With WC, we obtain for LiTiNO [P-6m2] a harmonic average of the effective mass of holes over crystal directions of 1.140 m_0.

Calculations on Cd2Hg2SeTe3 [P3m1, trigonal] with MVS yield a harmonic average of the effective mass of holes over crystal directions of 0.290 m_0.

Calculations on Ca2PdO4 [Cmmm, orthorhombic] with r2SCAN+D3(BJ) (remark: doubtful) yield a harmonic average of the effective mass of holes over crystal directions of 1.612 m_0.

With OFR2, we obtain for LiZrNO [Pmmn, orthorhombic] (remark: doubtful) a harmonic average of the effective mass of holes over crystal directions of 0.456 m_0.